First-principles data

KFeSe2 (C2/c, monoclinic) / r2SCAN+rVV10 / magnetization M 0.00 μ_B/atom
copper(II) diselenite (C2/c, monoclinic), +0.75% biaxial strain in the (010) plane / r2SCAN+D3(BJ) (remark: not the ground state) / magnetization M 0.12 μ_B/atom
ScBi2FeO6 (R3) / PBEsol0 (remark: not the ground state) / magnetization M 0.50 μ_B/atom
2H-barium manganese trioxide (P6_3/mmc, hexagonal), spins ferromagnetic / LAK / magnetization M 0.60 μ_B/atom
half-Heusler DyPtBi, +0.5% biaxial strain in the (001) plane / DFT-PBE (remark: doubtful: the cells may be in different spin or electronic states, so their differences needn't come from the stated change) / magnetization M 1.60 μ_B/atom
RbFeCl3 (P6_3/mmc, hexagonal), -2% biaxial strain in the (0001) plane / DFT-PBEsol / magnetization M 0.80 μ_B/atom
MoVSeTe3 (P3m1, trigonal) / DFT (LDA) / magnetization M 0.11 μ_B/atom
K2NiF5 (C2/m, monoclinic) / PBE+U / magnetization M 0.00 μ_B/atom
MnBi2Te4, two-dimensional crystal / TPSS / magnetization M 0.71 μ_B/atom
LiCo3O6 (C2/m, monoclinic), -1% biaxial strain in the (001) plane / DFT-PBEsol / magnetization M 0.20 μ_B/atom
Be3CoO4 (Amm2, orthorhombic) / PBE+U (remark: not the ground state) / magnetization M 0.38 μ_B/atom
Na5Ni9O16 (P2/m, monoclinic) / DFT-r2SCAN / magnetization M 0.17 μ_B/atom